First-principles data

We ran r²SCAN+rVV10 on the (01-15) surface of β-MoB2 (space group No. 166) and found that its electron work function is 4.5 eV.

We ran r²SCAN on Al3Ni2Sc5 (space group No. 63) and found that its magnetic moment is 0.0 μ_B/atom.